{"compound": "MgZn5O6", "space_group": "P-3m1", "system": "-2% uniaxial strain along [11-20]", "method": "PET-OMAD-S (machine-learned potential)", "energy relative to the unstrained cell [meV/atom]": 2.830, "uniaxial stress, positive in tension [GPa]": -4.818}
{"compound": "MnTa₂NbO₈", "space_group": "#44", "method": "PET-OMat-S (machine-learned potential)", "remark": "not the ground state", "volume [Å³/atom]": 12}